Calculated properties

At the a collision-limit estimate on ωB97M-V//PBE0-D3(BJ) level, the gas-phase reaction SiMe3(NHtBu) → SiMe3 + NHtBu (remark: not checked against measurements) shows an upper limit of log10 k∞ (k∞ in s⁻¹) at 200 °C of -27.9, an upper limit of log10 k∞ (k∞ in s⁻¹) at 300 °C of -19.5 and an upper limit of log10 k∞ (k∞ in s⁻¹) at 400 °C of -13.7.